Formula  Symmetry  Case  Theory  Lattice thermal conductivity along the a axis [W/m·K]  Lattice contribution to the b-axis thermal conductivity [W/m·K]  κ_lat (c axis) [W/m·K]
orthorhombic PdY₂O₄  Pbca, No. 61  temp. 600 K  DFT-r2SCAN  4.6  5.5  2.4